DFT results

| Crystal | Symmetry | Functional | Result |
|---|---|---|---|
| C14H16N2S | P-1 | r²SCAN+rVV10 shifted to the HSE06 gap | principal refractive index at 589 nm (axis inclined 60° to c) 1.71; index of refraction at 22° to the a-axis for a wavelength of 589 nm 1.77; RI at 589 nm (vibration direction 29° from b) 1.92 |
| hexagonal BaGe4N7Y | P6_3mc, No. 186 | r²SCAN shifted to the HSE06 gap | refractive index for 589 nm light polarised normal to the c axis 2.32; real part of the refractive index for E ∥ c at 589 nm 2.34 |
| Ca2CrO4Cl | Pbcm | r²SCAN+U shifted to the HSE06 gap | refractive index along the a axis at 589 nm 1.96; refractive index along the b axis at 589 nm 1.92; real part of the refractive index for E ∥ c at 589 nm 1.94 |
| Na2BaMnCl8 | P2/m | r²SCAN+U+rVV10 shifted to the HSE06 gap | n(589 nm) nearly ⊥ ab 2.28; refractive index along the b axis at 589 nm 2.39; index of refraction at 5° to the a-axis for a wavelength of 589 nm 2.48 |
| KTlIn2Te4 | I422 | r²SCAN shifted to the HSE06 gap + spin-orbit coupling | refractive index for 589 nm light polarised normal to the c axis 3.71; real part of the refractive index for E ∥ c at 589 nm 4.04 |
| tetragonal Al2BeS4 | I-42m, No. 121 | r²SCAN shifted to the HSE06 gap | refractive index for 589 nm light polarised normal to the c axis 2.23; real part of the refractive index for E ∥ c at 589 nm 2.25 |
| orthorhombic DyNdS3 | Pnma, No. 62 | r²SCAN shifted to the HSE06 gap | refractive index along the a axis at 589 nm 2.82; refractive index along the b axis at 589 nm 2.86; real part of the refractive index for E ∥ c at 589 nm 2.86 |
| MgHg2Te3 | Cc | r²SCAN+rVV10 shifted to the HSE06 gap | index of refraction at 12° to the a-axis for a wavelength of 589 nm 3.39; refractive index along the b axis at 589 nm 3.41; principal refractive index at 589 nm (axis inclined 31° to c) 3.50 |
| monoclinic C10H18CaCl2F2N2O4 | P2_1, No. 4 | r²SCAN+rVV10 shifted to the HSE06 gap | principal refractive index at 589 nm (axis inclined 30° to c) 1.54; refractive index along the b axis at 589 nm 1.59; index of refraction at 38° to the a-axis for a wavelength of 589 nm 1.60 |
| BiBO3 | R3m | r²SCAN shifted to the HSE06 gap | refractive index for 589 nm light polarised normal to the c axis 2.17; real part of the refractive index for E ∥ c at 589 nm 2.02 |
| monoclinic CoCr3O16P4 | Pm, No. 6 | r²SCAN+U shifted to the HSE06 gap | refractive index along the b axis at 589 nm 1.94; index of refraction at 39° to the a-axis for a wavelength of 589 nm 2.00; principal refractive index at 589 nm (axis inclined 40° to c) 2.17 |
| monoclinic C6H20Cl4N4 | C2/m, No. 12 | r²SCAN+rVV10 shifted to the HSE06 gap | principal refractive index at 589 nm (axis inclined 20° to c) 1.66; index of refraction at 31° to the a-axis for a wavelength of 589 nm 1.70; refractive index along the b axis at 589 nm 1.78 |
| NiIn2SnO6 | R3 | r²SCAN+U shifted to the HSE06 gap | refractive index for 589 nm light polarised normal to the c axis 2.08; real part of the refractive index for E ∥ c at 589 nm 2.04 |
| monoclinic In2O8Si2Sr | P2_1/c, No. 14 | r²SCAN shifted to the HSE06 gap | principal refractive index at 589 nm (axis inclined 43° to c) 1.67; index of refraction at 47° to the a-axis for a wavelength of 589 nm 1.68; refractive index along the b axis at 589 nm 1.69 |
| triclinic Cl6CsMnPb | P1, No. 1 | r²SCAN+U+rVV10 shifted to the HSE06 gap | principal refractive index at 589 nm (axis inclined 37° to c) 1.83; index of refraction at 30° to the a-axis for a wavelength of 589 nm 2.06; RI at 589 nm (vibration direction 3° from b) 2.24 |
| tetragonal Cu2GeS4Sr | I-42m, No. 121 | r²SCAN shifted to the HSE06 gap | refractive index for 589 nm light polarised normal to the c axis 2.81; real part of the refractive index for E ∥ c at 589 nm 2.54 |
| triclinic C11H19ClNNbOSi | P-1, No. 2 | r²SCAN+rVV10 shifted to the HSE06 gap | RI at 589 nm (vibration direction 51° from b) 1.71; index of refraction at 40° to the a-axis for a wavelength of 589 nm 1.74; RI at 589 nm (vibration direction 40° from b) 1.88 |
| monoclinic Ba3S7Sn2 | P2_1/c, No. 14 | r²SCAN+rVV10 shifted to the HSE06 gap | principal refractive index at 589 nm (axis inclined 7° to c) 2.33; refractive index along the b axis at 589 nm 2.34; refractive index at 589 nm for light polarized almost perpendicular to the bc plane 2.38 |
| monoclinic C7H16N2O4 | P2_1, No. 4 | r²SCAN+rVV10 shifted to the HSE06 gap | index of refraction at 17° to the a-axis for a wavelength of 589 nm 1.54; principal refractive index at 589 nm (axis inclined 38° to c) 1.63; refractive index along the b axis at 589 nm 1.64 |
| BiF5 | C2/c | r²SCAN+rVV10 shifted to the HSE06 gap | real part of the refractive index for E ∥ c at 589 nm 1.60; refractive index along the b axis at 589 nm 1.68; refractive index along a* (λ = 589 nm) 1.71 |
| tetragonal Cu2F8NaPr | I422, No. 97 | r²SCAN shifted to the HSE06 gap | refractive index for 589 nm light polarised normal to the c axis 1.49; real part of the refractive index for E ∥ c at 589 nm 1.51 |
| NaBaAgSnSe4 | I-4 | r²SCAN+rVV10 shifted to the HSE06 gap | refractive index for 589 nm light polarised normal to the c axis 2.77; real part of the refractive index for E ∥ c at 589 nm 2.60 |
| orthorhombic CuK2NbS4 | Fddd, No. 70 | r²SCAN+rVV10 shifted to the HSE06 gap | refractive index along the a axis at 589 nm 2.53; refractive index along the b axis at 589 nm 2.31; real part of the refractive index for E ∥ c at 589 nm 2.24 |
| tetragonal ordered Cd0.5Zn0.5S | P-4m2, No. 115 | r²SCAN shifted to the HSE06 gap | refractive index for 589 nm light polarised normal to the c axis 2.42; real part of the refractive index for E ∥ c at 589 nm 2.44 |